crystal & symmetry & system & measured & functional & remark & result \\
\hline
MgSnO$_3$ (11$\bar{2}$0) & R3c, rhombohedral & 7.9 Å thin film & - & TASK & - & electron affinity 4.33 eV \\
UPd2Al3 & P6/mmm & - & ordered moment 0.85 μB (hexagonal, for U) & PBEsol+D3(BJ) & not the ground state & density of states within about 0.4 eV of the Fermi level 1.279 states/eV per atom; spin polarisation near the Fermi level 63.08 %; largest spin moment on one atom 1.832 μB \\
K$_3$PtH$_5$ & P4/mbm, tetragonal & Ag substitutional on Pt (Ag$_\text{Pt}$), substituted fraction x = 1/4 & - & DFT (PBEsol) & - & net spin moment of the cell 1 μB; largest spin moment on one atom 0.205 μB \\
Bi$_2$Se$_3$ & R$\bar{3}$c, rhombohedral & neutral O interstitial (O$_\text{i}$), 30-atom cell, Se-rich growth conditions & - & HSE06 hybrid DFT & doubtful: it includes the strain energy of another functional's geometry & defect formation energy -0.18 eV \\
MgCdZn$_2$O$_4$ & I$\bar{4}$, tetragonal & neutral Zn-site vacancy (V$_\text{Zn}$) (site 1 of 2), pure-element reservoirs, 32-atom supercell & - & MS0 & doubtful: it includes the strain energy of another functional's geometry & defect formation energy 5.22 eV \\
InAl$_2$As$_2$Sb & I$\bar{4}$m2, tetragonal & Ge substitutional on As (Ge$_\text{As}$), substituted fraction x = 1/10 & - & HSE06 hybrid DFT & - & computed widest gap near the Fermi level 1.263 eV; computed gap between filled and empty levels 0.000 eV \\
KAgCdSe$_2$ & P$\bar{1}$, triclinic & Cu substitutional on Ag (Cu$_\text{Ag}$) (site 2 of 2), substituted fraction x = 1/6 & - & GW (G0W0@r²SCAN) & - & computed widest gap near the Fermi level 2.785 eV; computed gap between filled and empty levels 2.785 eV \\
Sc$_3$Te$_4$ & Cmmm, orthorhombic & Cl substitutional on Te (Cl$_\text{Te}$) (5-fold site), substituted fraction x = 1/16 & - & SG4 & doubtful: it includes the strain energy of another functional's geometry & substitution energy -0.08 eV \\
PtCu$_4$Ga (11$\bar{2}$0) & P$\bar{3}$m1, trigonal & 4.1 Å thin film & - & optB88-vdW & doubtful: the k-mesh, or the interpolation on it, may be too coarse & density of states within about 0.2 eV of the Fermi level 0.477 states/eV per atom \\
Bi$_3$TeS$_3$ & Cm, monoclinic & - & - & r²SCAN+D3(BJ) & - & density of states within about 0.4 eV of the Fermi level 0.301 states/eV per atom \\
Zr$_6$InC (11$\bar{2}$0) & R$\bar{3}$, rhombohedral & 12.8 Å thin film & - & HSE06 hybrid DFT & - & work function 3.45 eV \\
In7P4Sb3 & P1 & neutral Sb-on-P antisite (site 4 of 4), 28-atom cell & - & HSE06 hybrid DFT & - & computed widest gap near the Fermi level 0.533 eV; computed gap between filled and empty levels 0.533 eV \\
MgV$_5$Ru$_6$ (001) & Immm, orthorhombic & 18.9 Å thin film & - & DFT (PBEsol) & - & surface energy 2.94 J/m² \\
ScZrP$_2$ & R$\bar{3}$m, rhombohedral & Ti substitutional on Zr (Ti$_\text{Zr}$), substituted fraction x = 1/7 & - & OFR2 & - & density of states within about 0.4 eV of the Fermi level 0.394 states/eV per atom \\
BaY$_4$In$_5$ (110) & P4/mmm, tetragonal & 5.3 Å thin film & - & r2SCAN meta-GGA & - & surface energy 0.80 J/m² \\
Sr$_3$CaAu$_8$Al$_4$ & Imm2, orthorhombic & - & - & DFT (PBEsol) & - & density of states within about 0.4 eV of the Fermi level 0.442 states/eV per atom; energy of mixing from CaAu2Al and SrAu2Al in the P63/mmc structure 9.379 meV/atom \\
In3Al5P8 & R3m & - & - & HSE06 hybrid DFT & - & computed widest gap near the Fermi level 1.902 eV; computed gap between filled and empty levels 1.902 eV \\
SnZrNb$_2$S$_8$ & P3m1, trigonal & neutral Nb-site vacancy (V$_\text{Nb}$) (site 1 of 2), pure-element reservoirs, 48-atom supercell & - & MACE-MPA-0 (machine-learned potential) & doubtful: it includes the strain energy of another functional's geometry & defect formation energy 4.07 eV \\
Zr2Cu2GeSiAs2 & P-4m2 & neutral Zr vacancy, 32-atom cell & - & r2SCAN meta-GGA & - & mean outward shift of the defect site's first shell of neighbours -0.035 Å; largest shift of a host atom 0.097 Å \\
RbMnSe$_2$ (100) & I$\bar{4}$m2, tetragonal & 7.9 Å thin film & - & HSE06 hybrid DFT & - & work function 4.69 eV \\
Hf2SnSe6 & C2/m & sheet, 2 layers & - & r2SCAN meta-GGA & - & ionization potential 6.09 eV \\
Nb$_5$Fe (100) & Cmmm, orthorhombic & 4.5 Å thin film & - & DFT (PBEsol) & - & work function 4.39 eV \\
Y$_2$Rh$_3$Ge & R$\bar{3}$m, rhombohedral & Ga substitutional on Ge (Ga$_\text{Ge}$), substituted fraction x = 1/4 & - & HISS & - & density of states within about 0.4 eV of the Fermi level 0.379 states/eV per atom \\
LaYRhCu & F$\bar{4}$3m, cubic & - & - & DFT (PBEsol) & - & volume 21.2 Å³ per atom \\